Calculated properties

| formula | space group | case | method | remark | result | measured |
|---|---|---|---|---|---|---|
| Ca4RhZr3V8O32 | I-42m | - | r²SCAN | the magnetic order is undecided | magnetic moment per atom 0.10 Bohr magnetons per atom | - |
| Hf2ZrO | Cc | - | r²SCAN | - | modulus of rigidity (G) 78 GPa; E 200 GPa | - |
| Ra<sub>4</sub>ZrO<sub>6</sub> | R-3c, no. 167 | - | HSE06 | - | calculated minimum direct band gap 3.83 eV | - |
| (40-3) Y<sub>2</sub>BC surface | C2/m, no. 12 | - | vdW-DF3-opt2 | - | surface energy per unit area 1.19 J/m2 | - |
| Cs<sub>2</sub>AuBr<sub>5</sub> | I4mm, no. 107 | V<sub>Br</sub><sup>0</sup>, in the bromine-rich limit | r2SCAN+rVV10 | - | formation energy 0.83 eV | - |
| Ca<sub>2</sub>ZnP<sub>2</sub> | Cmc2<sub>1</sub>, no. 36 | - | r²SCAN | - | calculated minimum direct band gap 1.60 eV | - |
| PbCrO(BO<sub>3</sub>) | Pnma, no. 62 | - | r2SCAN+rVV10, for its lowest face | - | surface energy 1.01 J/m2; ionization potential of the surface 4.14 eV | - |
| Sc15ZrMo8O48 | P1 | - | r²SCAN | - | calculated energy band gap 0.21 eV | - |
| Sr2FeReO6 | I4/m | - | r²SCAN | - | maximum on-site magnetic moment 3.73 μ_B; saturation magnetisation μ_0M_s 0.29 T; abs(P(E<sub>F</sub>)) 100 %; energy advantage of parallel spin alignment over the best alternative arrangement 70 meV per magnetic atom | saturation moment per atom = 0.26 μB (double perovskite, 4.2 K, at 5 T) |
| (111) LaGaSn surface | Cmcm, no. 63 | - | r2SCAN+rVV10 | perhaps lowered by a distortion | surface energy per unit area 0.59 J/m2 | - |
| half-Heusler CaAuBi | - | - | r²SCAN | - | mass per unit volume 8.99 g/cm3; energy above the convex hull of competing phases -102 meV/atom; E<sub>coh</sub> 3.41 eV per atom; density of states at the Fermi level 0.09 per eV per atom | - |
| Sn<sub>3</sub>WO<sub>6</sub> | C2/c, no. 15 | Cu<sub>i</sub> | r2SCAN+rVV10, against HSE06's band edges | - | donor energy level below the bottom of the conduction band 0.31 eV; acceptor ionization energy 2.34 eV; ionization energy of the deepest defect level, measured from the nearer band edge 0.47 eV | - |
| BaSrHf2O6 | Fm-3m | - | HSE06 | - | calculated minimum direct band gap 5.27 eV | - |
| Pm<sub>2</sub>Ga<sub>2</sub>Se | R-3m, no. 166 | - | HSE06+D3 | - | volume per atom 22.4 Å³ per atom | - |
| (110) In<sub>2</sub>SiTe surface | I-42d, no. 122 | - | the study of adsorption in HSE06 (starting from r2SCAN's structures) | - | adsorption energy E<sub>ads</sub> of CO calculated with the HSE06 hybrid functional -0.50 eV | - |
| Al32AsN31 | P-43m | - | r²SCAN | - | enthalpy of formation -1.52 eV per atom | - |
| In<sub>2</sub>TeSe | R3m, no. 160 | - | r2SCAN+rVV10 | - | volume per atom 32.6 Å³ per atom | - |
| Sc2NiSi3 | Fmmm | (111) surface | r²SCAN | on (111), next to Ni and Sc | r2SCAN H<sub>2</sub>* dissociation barrier 0.41 eV; kinetic barrier to dissociative adsorption of H<sub>2</sub> gas with the r2SCAN meta-GGA 0.21 eV; E<sub>TS</sub> for H<sub>2</sub> dissociation in r2SCAN 0.21 eV | - |
| KMg<sub>3</sub>Al<sub>8</sub> | P3m1, no. 156 | - | r²SCAN | - | enthalpy of formation 0.07 eV per atom | - |
| Ce7Rh3 | P63mc | - | r²SCAN | - | volume per atom 26.9 Å³ per atom | - |
| LaNi<sub>2</sub>SbO<sub>6</sub> | P-1, no. 2 | - | r2SCAN+U+rVV10 | - | volume per atom 11.7 Å³ per atom | - |
| Ru<sub>5</sub>Si<sub>3</sub> | Pbam, no. 55 | - | GGA-PBEsol | - | calculated energy band gap 0.00 eV | - |
| (001) Pd<sub>6</sub>Ag<sub>5</sub>Sb surface | Immm, no. 71 | - | r²SCAN | - | surface energy per unit area 1.24 J/m2 | - |
| Ca16Cr15O42(SO6) | P-1 | - | r2SCAN+U | the magnetic order is undecided | maximum on-site magnetic moment 2.12 μ_B; saturation magnetisation μ_0M_s 0.11 T; energy advantage of parallel spin alignment over the best alternative arrangement -11 meV per magnetic atom | - |
| (10-12) Nb<sub>4</sub>GaC<sub>2</sub> surface | P6<sub>3</sub>/mmc, no. 194 | - | r²SCAN | - | surface energy per unit area 2.61 J/m2 | - |
| (111) ZrTiNi<sub>2</sub> surface | Amm2, no. 38 | without spin polarization | r²SCAN | - | surface energy per unit area 1.77 J/m2 | - |
| Ta<sub>3</sub>Cd<sub>2</sub>N | P4<sub>1</sub>32, no. 213 | - | r²SCAN | - | mass per unit volume 13.93 g/cm3; energy above the convex hull of competing phases 198 meV/atom; E<sub>coh</sub> 5.45 eV per atom; density of states at the Fermi level 0.20 per eV per atom | - |
| Cs2AgVS4 | Fddd | - | an optimally tuned hybrid (PBE-based, with a spin-orbit correction) | - | calculated smallest vertical gap minus fundamental gap at the optimally tuned hybrid level 0.19 eV | - |
| HgGeTe | P3m1, no. 156 | - | r2SCAN+rVV10 | - | volume per atom 27.1 Å³ per atom | - |
| BeSiAsP | Cc, no. 9 | carriers: electrons | HSE06 with spin-orbit coupling where it matters, over all directions | - | CBM effective mass 0.35 mₑ | - |
| Sr<sub>4</sub>BiAsO | I4mm, no. 107 | gap: HSE06, wavelength: 589, thickness: 500 | r2SCAN with spin-orbit coupling, by independent particles and with the shift to HSE06's gap | - | polarization-dependent absorption edge shift including spin-orbit effects 0.63 eV; linear absorption coefficient at a wavelength of 589 nm including spin-orbit effects 8.49 per μm; solar cell efficiency limit η<sub>max</sub> at 500 nm absorber thickness including spin-orbit interaction 29.0 %; independent-particle electronic dielectric constant ε<sub>∞</sub> with SOC 7.47 | - |
| LuFe<sub>2</sub>Co | R-3m, no. 166 | - | r²SCAN | - | modulus of rigidity (G) 70 GPa; E 178 GPa | - |